First-principles data

crystal; system; functional; nearest surface Ru distance from adsorbate C [Å]; C-H bond length of the adsorbed species [Å]
CH3 adsorbed on a Ru(0001) slab already carrying 1.9 chd per nm²; 1.59 nm² cell, chd: 1,3-cyclohexadiene; rev-vdW-DF2; 2.30; 1.12